Calculations on Ru2NiAl2 in I4mm (+2.4% uniaxial strain along [001], other dimensions held) with vdW-DF3-opt2 yield a DOS within ~0.2 eV of EF of 1.154 states/eV per atom.